Computed values

crystal & space group & method & result \\
\hline
BaPtSi3 & I4mm & r2SCAN & shear modulus μ 59 GPa; elastic modulus (E) 146 GPa \\
tungsten(IV) oxide & Fm-3m & r2SCAN+U, from the elastic constants & compressional wave speed in the polycrystal 6.89 km/s; polycrystalline transverse sound velocity 4.01 km/s; Debye temperature (T_D) derived from the elastic tensor 609 K \\